Computed values

According to PET-OMat-S (machine-learned potential), SnWS$_{2}$Se$_{2}$ in C2/m (remark: doubtful: it includes the strain energy of another functional's geometry) has a formation energy of -0.32 eV/atom. According to r2SCAN+rVV10, ludlamite (H$_{8}$Fe$_{3}$P$_{2}$O$_{12}$) has a formation energy of -1.57 eV/atom. At the PBEsol level, Sc4AsTe4 in I4/m shows a formation energy of -1.21 eV/atom. According to HSE06, Ti$_{4}$InGaC$_{2}$ in R$\bar{3}$m has a formation energy of -0.83 eV/atom. At the PET-OMat-S (machine-learned potential) level, VSiC$_{2}$ in R3m shows a formation energy of 0.07 eV/atom. At the WC level, Ba$_{2}$CaN$_{2}$ in I4/mmm (remark: doubtful: it includes the strain energy of another functional's geometry) shows a formation energy of -0.33 eV/atom. According to LDA, BaSrZr2O6 in Pmma (Pmma order with 33% unlike pairs) (remark: doubtful: it includes the strain energy of another functional's geometry) has a formation energy of -3.66 eV/atom. According to HSE06, CuInBr$_{4}$ in I$\bar{4}$ has a formation energy of -0.87 eV/atom. According to r2SCAN+D3(BJ), RbBaCl$_{3}$ in R$\bar{3}$ (remark: doubtful: it includes the strain energy of another functional's geometry) has a formation energy of -2.64 eV/atom. At the PBEsol level, Ni5RuAl6 in Cmmm shows a formation energy of -0.67 eV/atom. At the PBEsol level, Hg$_{2}$SnSiAs$_{4}$ in Ama2 shows a formation energy of 0.09 eV/atom. According to r2SCAN, ScTi$_{2}$VO$_{6}$ in R3 (R3 order with 88% unlike pairs) has a formation energy of -3.23 eV/atom.